DFT results

[r2SCAN ΔSCF on r2SCAN+rVV10 geometries] bare (001) surface of C54-TiSi2, surface Si atom (bonded to 2 Si and 4 Ti, and to In of the adsorbate; level with the adsorbate-free surface's top heavy atom; one of 2 alike) beside reacted InMe3 (split into C2H6In (on Si and Ti) and CH3 (on Si)), coverage 0.64 per nm² (remark: its lab check passed, but had no case like this; the thin slab distorts; the surface is metastable, as it has a lower form; other products may be lower): Si 2p3/2 BE (vs. EF, one-point calibration to experiment) = 99.01 eV, ΔEB(Si 2p3/2) relative to the substrate line = 0.03 eV, Si 2p3/2 XPS shift due to initial-state effects, measured from the substrate's own peak = 0.12 eV, Si 2p3/2 final-state shift vs. the substrate line = -0.09 eV
[r2SCAN ΔSCF on r2SCAN+rVV10 geometries] clean Si(100)-p(2×2) with buckled dimers, Si atom (in SiH3; bonded to 3 H, and to Si of the surface) of reacted SiH3Cl (split into SiH3 (on Si) and Cl (on Si)), coverage 0.85 per nm² (remark: its lab check passed, but had no case like this; other products may be lower): BE(Si 2p3/2) relative to E_vac of the surface prior to adsorption (single-line experimental calibration) = 105.16 eV, ΔEB(Si 2p3/2) relative to the substrate line = 0.92 eV, Si 2p3/2 XPS shift due to initial-state effects, measured from the substrate's own peak = -0.29 eV, Si 2p3/2 final-state shift vs. the substrate line = 1.21 eV
[r2SCAN ΔSCF on r2SCAN+rVV10 geometries] pristine Si0.5Ge0.5(100) with buckled dimers in a p(2×2) arrangement, surface Si atom (bonded to 3 Ge, and to S of the adsorbate; 0.5 Å below the adsorbate-free surface's top heavy atom) beside reacted H2S (split into SH (on Si) and H (on Ge)), coverage 0.82 per nm² (remark: its lab check passed, but had no case like this; one random arrangement of the alloy; other products may be lower): BE(Si 2p3/2) relative to E_vac of the surface prior to adsorption (single-line experimental calibration) = 104.67 eV, ΔEB(Si 2p3/2) relative to the substrate line = 0.46 eV, Si 2p3/2 XPS shift due to initial-state effects, measured from the substrate's own peak = 0.30 eV, Si 2p3/2 final-state shift vs. the substrate line = 0.16 eV
[HSE06 ΔSCF on r2SCAN+rVV10 geometries] α-cristobalite SiO2(101) with OSiMe3 and OH coverages of 2.4 and 2.4 nm⁻², surface Si atom (bonded to O and 2 C, and to F of the adsorbate; 1.3 Å below the adsorbate-free surface's top heavy atom) beside reacted NF3 (split into CH3F2N (with CH3 from the slab, with no bond to the surface) and F (on Si)), coverage 0.61 per nm² (remark: its lab check passed, but had no case like this; one of several forms of this termination; other products may be lower): BE(Si 2p3/2) relative to E_vac of the surface prior to adsorption (single-line experimental calibration) = 106.79 eV, ΔEB(Si 2p3/2) relative to the substrate line = -1.08 eV